Calculated properties

Compound & Symmetry & Case & Method & Remark & Axial ⁹¹Zr hyperfine coupling b (A∥ = a + 2b) [MHz] \\
\hline
monoclinic ZrO2 & P21/c & La on Zr's site next to La on Zr's site, charge -1, spin 1/2, about C1 symmetry, nucleus: Zr with 7 O at 2.07 to 2.20 Å, 2.18 Å from the atom with the most spin & r²SCAN on HSE06 geometries & this charge is never the stable one; the isotropic part lacks core polarization; in a test radical the isotropic part was over 25% off the all-electron value & -0.57 \\
HZO & No. 7 & complex of a substitutional F impurity at the O site and a substitutional La impurity at the Hf site, polar orthorhombic phase, Hf and Zr in alternate (001) planes, charge -1, spin 1/2, on the O site with 1 Hf and 2 Zr at a mean 2.11 Å, about C1 symmetry, nucleus: Zr with 7 O at 2.07 to 2.21 Å, 3.31 Å from the atom with the most spin & HSE06 & hardly checked against measurements for such a metal; the orbital term is left out, and may be large; the isotropic part lacks core polarization & -3.15 \\